DFT results

The (Al_Si–Al_Si) defect complex in orthorhombic Si₂N₂O [Cmc2₁] (charge 0, C1 symmetry, local vibrational mode: the 2nd highest of 2, mainly a stretch of N-Al, in a phonon gap) was studied in HSE06 at r2SCAN's lattice (remark: its lab check passed, but had no case like this; may lie within the host's longitudinal optical band), where its ω_harm equals 792 cm-1.
Within r2SCAN+rVV10, a gain peak (mostly the antisymmetric C-H stretch of CH3 bonded to O) in the infrared difference spectrum (after less before, reacting groups only, field normal to the surface, 20 cm-1 line width) of the step O-H* + Hf(MeCp)2Me(OMe) → O-Hf(MeCp)Me(OMe)* + MeCpH on low-cristobalite SiO₂(101) (single-silanol coverage: 4.9 nm⁻²) (slab model with a cell area of 1.6 nm²) (remark: such values missed their lab check in r2SCAN+rVV10; the product may have lower forms) is found to have a harmonic vibrational wavenumber ν̃ of 3062 cm-1.
N on O's site next to a vacancy of Y in cubic Y2O3 [Ia-3] (charge -3, C1 symmetry, local vibrational mode: the only one found about its light atoms) was studied in DFT (r2SCAN) (remark: its lab check passed, but had no case like this; may lie within the host's longitudinal optical band), where its ω_harm equals 627 cm-1.
The Na_Ga defect in α-GaN (charge -1, Cs but nearly C3v symmetry, local vibrational mode: the 3rd highest of 8, mostly of atoms other than the defect's Na) was studied in DFT (r2SCAN) (remark: a nearby empty level may soften the modes too much; may lie within the host's longitudinal optical band), where its ω_harm equals 758 cm-1.
Within DFT-PBEsol, the band of the symmetric Si-C stretch of CH3 bonded to Si (mixed with the Al-N stretch of N bonded to three Al and Si; skeletal bend at Al bonded to four N; the higher in wavenumber of 2 such; one mode per cell) at the reacting site after the step SiMe3(NMe2) → SiMe3* + NMe2* on bare (101̄0) facet of AlN (slab model with a cell area of 0.9 nm²) (remark: the product may have lower forms; less sure, as it couples to atoms that were held) is found to have a harmonic vibrational wavenumber ν̃ of 660 cm-1.
Within DFT (r2SCAN), the (W_In–N_O) defect complex in cubic In₂O₃ (charge +2, C1 symmetry, local vibrational mode: the highest of 6, mainly a stretch of W-N) (remark: its lab check passed, but had no case like this) is found to have an ω_harm of 921 cm-1 and a localised-mode wavenumber in the harmonic approximation for ¹⁵N rather than ¹⁴N on the defect's N site of 895 cm-1.
Within DFT (r2SCAN), the (V_C–Mg_Si) defect complex in 4H-SiC (4H polytype, charge -1, Cs symmetry, local vibrational mode: the 2nd highest of 3, mostly of atoms other than the defect's Mg, in a phonon gap) (remark: its lab check passed, but had no case like this) is found to have an ω_harm of 697 cm-1 and an ω_harm (one ¹²C → ¹³C, 2.12 Å from defect Mg) of 692 cm-1.
The band of the bend of SiH bonded to B, C and two Si (the higher in wavenumber of 2 such; one mode per cell) at the reacting site after the step BH3(g) → BH2* + H* (at the two atoms of one dimer (bare Si and bare C)) on bare Si(001)-2×1 (slab model with a cell area of 2.4 nm²) was studied in rev-vdW-DF2 (remark: the product may have lower forms), where its harmonic vibrational wavenumber ν̃ equals 641 cm-1.
The band of the antisymmetric C-H stretch of CH2 bonded to C and three Ru (one mode per cell) at the reacting site before the step Et* → CH2=CH2* + H* (earlier: Et is adsorbed alone) on pristine Ru(0001) (slab model with a cell area of 1.0 nm²) was studied in rev-vdW-DF2 (remark: such values missed their lab check in r2SCAN+rVV10), where its harmonic vibrational wavenumber ν̃ equals 2351 cm-1.
The N_O defect in rhombohedral LaAlO₃ (charge +3, C1 symmetry, local vibrational mode: the 2nd highest of 3 found about its light atoms) was studied in PBEsol at r2SCAN's lattice (remark: its lab check passed, but had no case like this), where its ω_harm equals 874 cm-1.
The band of the antisymmetric N-H stretch of hydrogen-bonded NH2 bonded to Si (one mode per cell) at the reacting site after the step N-H* + RuCp2 → N-Ru(C5H5)* + CpH on β-Si3N4(0001) with 6.0 NH2 and 6.0 NH per nm² (1.5 nm² cell) was studied in rev-vdW-DF2 (remark: such values missed their lab check in r2SCAN+rVV10; the product may have lower forms), where its harmonic vibrational wavenumber ν̃ equals 3460 cm-1.
The band of the bend of CH bonded to two C and Ru (mixed with the C-C stretch of CH bonded to two C and Ru; the 3rd highest in wavenumber of 6 such; 2 modes per cell) at the reacting site after the step RuCp2 → Ru(C5H5)* + C5H5* on pristine Ta(110) (slab model with a cell area of 1.2 nm²) was studied in DFT-PBEsol (remark: such values missed their lab check in r2SCAN+rVV10; the product may have lower forms), where its mean harmonic wavenumber weighted by IR intensity equals 1032 cm-1.
A loss peak (mostly the O-H stretch of hydrogen-bonded OH bonded to two Hf) in the infrared difference spectrum (after less before, reacting groups only, field normal to the surface, 20 cm-1 line width) of the step O-H* + ZrCl4 → O-ZrCl3* + HCl on hydroxylated monoclinic HfO₂(1̄11) with terminal and bridging OH densities of 2.3 and 2.3 nm⁻² respectively (slab model with a cell area of 1.3 nm²) was studied in r2SCAN+rVV10 (remark: such values missed their lab check in r2SCAN+rVV10; the product may have lower forms), where its harmonic vibrational wavenumber ν̃ equals 3113 cm-1.
Within DFT-PBEsol, the band of the symmetric C-H stretch of CH2 bonded to C and Zn (one mode per cell) at the reacting site after the step O-SiMe3* + ZnEt2 → O-ZnEt* + SiMe3Et (earlier: SiMe3(NMe2) binds at O-H and loses NMe2 as HNMe2) on hydroxylated alpha-Al₂O₃ (0001) carrying 15.3 × 10¹⁴ bridging OH/cm² (slab model with a cell area of 1.4 nm²) (remark: such values missed their lab check in r2SCAN+rVV10; another conformer than in r2SCAN+rVV10; the product may have lower forms) is found to have a harmonic vibrational wavenumber ν̃ of 2943 cm-1.
Within DFT-PBEsol, the band of the antisymmetric Si-B stretch of BH2 bonded to two Si (mixed with the motion of the slab's own bonds; one mode per cell) at the reacting site after the step B2H6(g) → BH3* + BH3(g) (at the two atoms of one dimer (bare Si and bare Si)) on otherwise H-covered Si0.25Ge0.75(001)-2×1 (2.5 nm² cell) (remark: the product may have lower forms) is found to have a harmonic vibrational wavenumber ν̃ of 415 cm-1.
The band of the N-C stretch of CH3 bonded to N (mixed with the rock of CH3 bonded to N; N-C stretch of CH2 bonded to C and N; the 2nd highest in wavenumber of 3 such; one mode per cell) at the reacting site after the step Hf(NEtMe)4 → Hf(NEtMe)3* + NEtMe* on clean p(2×2)-reconstructed Ge(100) surface with asymmetric dimers (slab model with a cell area of 1.3 nm²) was studied in rev-vdW-DF2 (remark: the product may have lower forms), where its harmonic vibrational wavenumber ν̃ equals 1101 cm-1.
The band of the antisymmetric deformation of CH3 bonded to C (4 modes per cell) at the reacting site after the step ZnEt2 → ZnEt* + Et* on bare Ir(111) (1.0 nm² cell) was studied in rev-vdW-DF2 (remark: such values missed their lab check in r2SCAN+rVV10; the product may have lower forms), where its mean harmonic wavenumber weighted by IR intensity equals 1415 cm-1.
The (Oᵢ–Si_La) defect complex in hexagonal La₂O₃ [P3̄m1] (charge -1, at a 4-fold site of O, C1 but nearly Cs symmetry, local vibrational mode: the highest of 5, mainly a stretch of Si-O) was studied in DFT (r2SCAN) (remark: its lab check passed, but had no case like this; the structure may be metastable in r2SCAN), where its ω_harm equals 905 cm-1, its ¹⁸O-labelled mode wavenumber in the harmonic approximation (label replacing the ¹⁶O of the defect) equals 875 cm-1 and its harmonic frequency with the defect's ²⁸Si replaced by ³⁰Si equals 895 cm-1.
Within DFT-PBEsol, the band of the rock of CH3 bonded to Si (the 2nd highest in wavenumber of 4 such; 2 modes per cell) at the reacting site after the step SiMe3(NMe2) → SiMe3* + NMe2* on bare InP(110) (1.5 nm² cell) (remark: the product may have lower forms) is found to have a mean harmonic wavenumber weighted by IR intensity of 810 cm-1.
Within DFT-PBEsol, the band of the C-H stretch of CH bonded to two C and two Mo (mixed with the antisymmetric C-H stretch of CH3 bonded to C; one mode per cell) at the reacting site after the step Pt(MeCp)Me3 → Pt(MeCp)Me2* + Me* on pristine Mo(110) (slab model with a cell area of 1.1 nm²) (remark: such values missed their lab check in r2SCAN+rVV10; other bonds also changed, which the equation doesn't show; the product may have lower forms) is found to have a harmonic vibrational wavenumber ν̃ of 3010 cm-1.
Within PBEsol at r2SCAN's lattice, Mg on Ga's site next to Si on Ga's site in β-Ga2O3 [C2/m] (charge 0, at a 6-fold site of Ga and a 4-fold site of Ga, C1 symmetry, local vibrational mode: the 2nd highest of 4, mainly a stretch of O-Si) (remark: its lab check passed, but had no case like this) is found to have an ω_harm of 861 cm-1.
A gain peak (mostly the Mo-O stretch of O bonded to Mo) in the infrared difference spectrum (after less before, reacting groups only, field normal to the surface, 20 cm-1 line width) of the step MoO2Cl2 → MoO2Cl* + Cl* on adsorbate-free rutile TiO₂(110) (slab model with a cell area of 1.1 nm²) was studied in r2SCAN+rVV10 (remark: such values missed their lab check in r2SCAN+rVV10; the product may have lower forms), where its harmonic vibrational wavenumber ν̃ equals 1038 cm-1.
Within r2SCAN+rVV10, the band of the bend of OH bonded to Ga (one mode per cell) at the reacting site before the step O-H* + O-SiMe2(NMe2)* → (O)2SiMe2* + HNMe2 (earlier: SiMe2(NMe2)2 binds at O-H and loses NMe2 as HNMe2) on a-InGaZnO₄ terminated by OH at an areal density of 6.9 nm⁻² (slab model with a cell area of 1.2 nm²) (remark: such values missed their lab check in r2SCAN+rVV10; one small patch, and a learned potential made the glass) is found to have a harmonic vibrational wavenumber ν̃ of 835 cm-1.